Simulation summary

YSc3Pt4Sb4 (#215) by DFT-LDA → E_f -1.2 eV atom⁻¹
Y2AgAuTe (#187) by WC → E_f -0.8 eV atom⁻¹